DFT results

According to DFT (LDA), SnSe3 (space group P4/nmm) (remark: doubtful: it includes the strain energy of another functional's geometry) has a formation energy of -0.13 eV/atom.

At the TM level, Sr8InN4 (space group R-3m) (remark: doubtful: it includes the strain energy of another functional's geometry) shows a formation energy of -0.47 eV/atom.

According to rMS-RPBEl, SrNbS3 (space group Pm-3m) has a formation energy of -1.25 eV/atom.

At the rSCAN level, MoPt4S6Se4 (space group P3m1) (remark: doubtful: it includes the strain energy of another functional's geometry) shows a formation energy of -0.44 eV/atom.

According to hybrid DFT (HSE06), Ba4Pd4Li3AgZn4 (space group R3m) has a formation energy of -0.46 eV/atom.

At the DFT (r2SCAN) level, ordered GaAs0.875Sb0.125 (space group I-42m) shows a formation energy of -0.42 eV/atom.

According to hybrid DFT (HSE06), BaLi2GeS4 (space group I-42m) has a formation energy of -1.39 eV/atom.

At the DFT (LDA) level, MgZrCo2 (space group Fm-3m) shows a formation energy of -0.24 eV/atom.

According to PET-MAD-S 1.6 (machine-learned potential), Hg2NCl (space group P63/mmc) has a formation energy of 0.04 eV/atom.

At the RPA@r²SCAN level, TaAu2 (space group Immm) shows a formation energy of -0.05 eV/atom.

According to MACE-MPA-0 (machine-learned potential), Cr2Ru3Rh3Zn4 (space group Pmmm) has a formation energy of -0.11 eV/atom.

According to DFT (PBEsol), Mg4ZnSe5 (space group R-3m) has a formation energy of -1.08 eV/atom.

According to hybrid DFT (HSE06), NbW3Co8 (space group P-4m2) (remark: doubtful: it includes the strain energy of another functional's geometry) has a formation energy of 0.07 eV/atom.

According to DFT (r2SCAN), Nb2Ru3Sn2 (space group R3m) has a formation energy of -0.38 eV/atom.

According to DFT (LDA), HfSnPt2Te8 (space group P2/m) (remark: doubtful: it includes the strain energy of another functional's geometry) has a formation energy of -0.34 eV/atom.

According to DFT (r2SCAN), Rb2K2CdP2 (space group R-3m) has a formation energy of -0.45 eV/atom.

According to DFT (LDA), CoNiAs (space group F-43m) (remark: doubtful: it includes the strain energy of another functional's geometry) has a formation energy of -0.18 eV/atom.

According to hybrid DFT (HSE06), Mo3Re5 (space group P4/mmm) (remark: doubtful: it includes the strain energy of another functional's geometry) has a formation energy of 0.11 eV/atom.

According to SevenNet-l3i5 (machine-learned potential), Sn3GeSi10 (space group R3m) has a formation energy of 0.13 eV/atom.

At the OFR2 level, Ta6Pt7 (space group R-3m) (remark: doubtful: it includes the strain energy of another functional's geometry) shows a formation energy of -0.44 eV/atom.

At the PET-OMat-S (machine-learned potential) level, TiCo2Si6 (space group P-3m1) shows a formation energy of -0.39 eV/atom.

At the SevenNet-l3i5 (machine-learned potential) level, AuInTeSe (space group P4mm) shows a formation energy of -0.16 eV/atom.

According to TPSS, Sr2ZrPbO6 (space group Pmna) (remark: doubtful: it includes the strain energy of another functional's geometry) has a formation energy of -2.57 eV/atom.

According to MACE-MPA-0 (machine-learned potential), NbVRh6 (space group P-6m2) has a formation energy of -0.42 eV/atom.